| Formula | Symmetry | System | Theory | Remark | Result |
|---|---|---|---|---|---|
| Mo(100) surface carrying 10.1 adsorbed nitrogen atoms per nm², with no termination before adsorption | - | lateral cell area of 0.79 nm² | rev-vdW-DF2//r2SCAN+rVV10 | a rebuilt layer, which a real surface needn't reach; r2SCAN+rVV10 missed its lab check on level shifts; r2SCAN+rVV10's magnetism here may be an artefact | work function Φ 4.03 eV; change in work function from the unmodified surface -0.33 eV |
| layer of adsorbed CH3O on silicon-terminated NbSi2 (10-12) | - | simulation cell of 1.53 nm² in the surface plane | rev-vdW-DF2 | the surface itself rearranges | work function at a coverage of 7.8 per nm² 2.75 eV; mean net charge per adsorbate from Bader analysis, coverage 7.8 per nm² -0.83 e; work function at a coverage of 8.5 per nm² 2.76 eV; mean net charge per adsorbate from Bader analysis, coverage 8.5 per nm² -0.83 e; work function at a coverage of 9.1 per nm² 2.68 eV; mean net charge per adsorbate from Bader analysis, coverage 9.1 per nm² -0.82 e |
| hexagonal ruthenium | No. 194 | isolated 0.68 nm thick (11-20) slab, 5-atomic-layer-thick film | r2SCAN meta-GGA | this method missed its lab check on elements' work functions; magnetic here, unlike the bulk, perhaps spuriously | work function 4.36 eV |
| an adlayer of atomic Al on Ir(100) | - | 1.19 nm² cell | rev-vdW-DF2 | - | work function at a coverage of 11.8 per nm² 4.69 eV; mean net charge per adsorbate from Bader analysis, coverage 11.8 per nm² 1.29 e; work function at a coverage of 13.4 per nm² 4.72 eV; mean net charge per adsorbate from Bader analysis, coverage 13.4 per nm² 1.16 e |